InB2N3 (space group Amm2); rev-vdW-DF2 (remark: doubtful: the gap is so narrow that the bands may be inverted); hole effective mass m<sub>h</sub>* harmonically averaged over directions: 0.574 m0
MgPbSSe (space group R3m); AM05; hole effective mass m<sub>h</sub>* harmonically averaged over directions: 0.287 m0
Ba<sub>2</sub>ScNbO<sub>6</sub> (space group P4/mmm); r²SCAN+rVV10 (remark: doubtful); hole effective mass m<sub>h</sub>* harmonically averaged over directions: 1.644 m0
AuCuO<sub>4</sub>Br<sub>2</sub>, free-standing 2D crystal; DFT-PBEsol (remark: doubtful); hole effective mass m<sub>h</sub>* harmonically averaged over directions: 0.988 m0
K2SeBr6 (space group Fm-3m), at 2 GPa; SCAN (remark: doubtful); hole effective mass m<sub>h</sub>* harmonically averaged over directions: 0.804 m0
ScGaAlN<sub>3</sub> (space group Imm2); r²SCAN+rVV10; hole effective mass m<sub>h</sub>* harmonically averaged over directions: 0.506 m0
CdZnCl4, sheet, +3.6% biaxial strain in its plane; DFT-PBE (remark: doubtful); hole effective mass m<sub>h</sub>* harmonically averaged over directions: 6.121 m0
MgCdZn2O4 (space group Pm), +1.6% biaxial strain in the (001) plane, other dimensions held; DFT-PBE; hole effective mass m<sub>h</sub>* harmonically averaged over directions: 0.514 m0; E<sub>strained</sub> − E<sub>unstrained</sub>: 4.962 meV per atom; avg. in-plane stress (+ = tension): 3.774 GPa